Computed values

Ru(0001) surface covered by a quarter monolayer of oxygen on hcp sites in a (2×2) pattern, reaction H2 → H* + H* (on the surface's metal atoms), A = 1.01 nm², P = 10 Pa | transition-state theory on optB88-vdW//r2SCAN+rVV10 (remark: r2SCAN+rVV10 missed its lab check on barriers; assumes that the H is carried off) | log10 of the net rate per site in s⁻¹, ignoring competing reactions (150 °C): 5.2 | log10 of the net rate per site in s⁻¹, ignoring competing reactions (250 °C): 5.2 | log10 of the net rate per site in s⁻¹, ignoring competing reactions (350 °C): 5.1 | log10 of the net rate per site in s⁻¹, ignoring competing reactions (450 °C): 4.9
amorphous InGaZnO4 of low density (4.75 g/cm³), In atom (with a share of the trapped electrons; neighbours O at 2.02, 2.20 and 2.24 Å; nearest metal In at 2.77 Å; 2.14 Å from the defect) at an O vacancy holding one H (charge -1; as H on metal; the missing O was bonded to 2 In and 1 Zn; nearest metals In at 2.1 Å, In at 2.1 Å, Zn at 2.2 Å, Zn at 2.7 Å and Zn at 3.6 Å) | HSE06 ΔSCF on r2SCAN geometries (remark: not checked against measurements; a learned potential made the glass; metals trap two of the electrons, and in HSE06 such forms are almost never as stable as charge +1; without the cell's charged background, about 0.2 eV higher per unit of positive charge) | core-level In 3d binding-energy shift (relative to its element's mean in the defect-free film): -0.01 eV
amorphous In-Ga-Zn oxide (In:Ga:Zn = 1:3:2), O atom (neighbours Ga at 1.79 Å (which has 4 O), Zn at 1.93 Å (5 O), Zn at 1.94 Å (4 O)), defect-free, quenched sample 2, 1 eV broadening, energy scale calibrated to ZnO's measured peak | r2SCAN with a full core hole (remark: such values missed their lab check; a learned potential made the glass) | onset of the O K-edge absorption (where the cross-section reaches 0.25 Mb): 532.06 eV | centroid of the O K-edge absorption (over 528 to 548 eV): 538.62 eV | peak energy of the O K-edge absorption (1st of 4 peaks): 535.1 eV | peak energy of the O K-edge absorption (2nd of 4 peaks): 536.6 eV | peak energy of the O K-edge absorption (3rd of 4 peaks): 538.1 eV | peak energy of the O K-edge absorption (4th of 4 peaks): 540.9 eV
rutile TiO2 with 2 Al for Ti and 2 Cl for O in 8 formula units, lowest arrangement found, stress-free, space group Cm, the ideal rutile cell's axes a ≤ b | r2SCAN+rVV10 (remark: not checked against measurements; undoped rutile TiO2 comes out much too soft; includes local shifts around the defects) | mean polar displacement of Ti along a: 0.073 Å | mean polar displacement of Ti along b: 0.073 Å | mean polar displacement of Ti along c: 0.049 Å
fluorinated monoclinic HfO2(-111), with 18.3 F per nm², recoil ejection of F from the surface, kick along the outward normal to the F atom, which has 2 F-Hf bonds to the surface and lies 0.78 Å below the highest atom, 1.31 nm² cell at 0 K | PBEsol on r2SCAN geometries (remark: not checked against measurements) | frozen-atom removal energy (to take neutral F far away with every atom frozen): 7.49 eV
gas-phase dissociative electron attachment e⁻ + CHF=CF → CHF + CF⁻, parent molecule: 1,2-difluorovinyl radical | ωB97M-V//ωB97X-D3(BJ) (remark: not checked against measurements) | thermochemical threshold energy at 0 K: 3.89 eV
reaction CH3CCl3(g) + e⁻ → CCl3(g) + CH3⁻(g), parent molecule: 1,1,1-trichloroethane | PBE0-D3(BJ)//ωB97X-D3(BJ) (remark: not checked against measurements) | thermochemical threshold energy at 0 K: 3.55 eV
alpha-Al2O3 in R-3c, F on O's site next to a vacancy of Al, charge 0, spin 1, about C1 symmetry, nucleus: O with 3 Al at 1.87 to 1.94 Å, with the most spin, mean of 2 alike | HSE06 hybrid DFT | net p spin on the atom (in its PAW sphere): 0.644 electrons
adlayer of atomic Mo on Mo/N-terminated β-Mo2N(001), supercell area of 1.08 nm² | optB88-vdW//rev-vdW-DF2 (remark: not checked against measurements) | mean formation energy per adsorbate (0.9 per nm², against Mo(s)): 1.96 eV
reaction TiCl4(g) + 13 AlH(CH3)2(g) → Al3Ti(s) + 6 Al(CH3)3(g) + 4 Al(CH3)2Cl(g) + 13/2 H2(g) | optB88-vdW//rev-vdW-DF2 (remark: this method missed its lab check, putting depositions too far uphill) | electronic reaction energy: -6.84 eV | reaction free energy with each gas at 1 bar (200 °C): -6.82 eV | reaction free energy with each gas at 1 bar (300 °C): -6.89 eV | reaction free energy with each gas at 1 bar (400 °C): -6.94 eV
clean NiSi(010) (Pnma setting, b the shortest axis), Cl atom (in Cl2Ga; bonded to Ga, and to Ni of the surface) of reacted GaCl3 (split into Cl2Ga (on Ni and Si) and Cl (on Si)), adsorbate coverage of 0.89 per nm² | r2SCAN on r2SCAN+rVV10 geometries (remark: the thin slab distorts; the surface is metastable, as it has a lower form; other products may be lower) | Bader charge of Cl (ground state): -0.58 e | Bader charge of Cl (with the core hole, counting its charge): -0.01 e | adsorbate's gain of Bader electrons with the core hole (which overstates the charge transfer): 0.61
Hf-N cleavage by aqueous OH⁻ etchant on surface-oxidized Hf nitride (surface cluster model Hf(OH)3-NHHf(OH)3), 1 M etchant, +3 explicit H2O, hydrolytic cleavage | ωB97M-V/SMD//B3LYP-D4 (remark: this method missed its lab check; the metal has fewer neighbors than in many solids, so may react far more easily than its film; the metal may hold too few waters; ωB97M-V's barriers on metals are below measured ones; forms with a further bridge, which can be much lower, were left out) | Gibbs energy barrier at 25 °C (largest rise from the reactants or any minimum reached first): 47.5 kJ/mol | log10 of the Eyring rate per bond in s⁻¹ (25 °C, 1 mol/L of etchant): 4.5